orthorhombic Mn-Sn-Pb compound Mn₂SnPb₃ (space group Fmm2, No. 42), -1.2% (001) biaxial strain by PBEsol → cell length a 5.465 Å, lattice parameter b 9.479 Å, lattice constant c 9.843 Å, density 11.08 g/cm³, average distance from each atom to its closest neighbor 2.831 Å, minimum first-shell coordination distance d_min of Mn 2.732 Å
2H-WTe₂ (space group P6₃/mmc, No. 194) by LAK → conduction-band effective mass 0.44 m_e